Computed values

Q: What does PBE0-D3(BJ)/SMD//B3LYP-D4 give for Si–O bond cleavage in SiF3-OSi(OH)3 (SiO2 cluster model) by HF with HCl in aqueous solution (3 further explicit waters, etchant at 1 mol/L, its parts already together, associative path) (remark: this method missed its lab check; in ωB97M-V/SMD it lies below a neighboring minimum, so is no barrier from that side)?
A: The free energy of the third activated complex (H transfer) relative to the sum of the individual reactant free energies at 25 °C is 25.6 kJ/mol.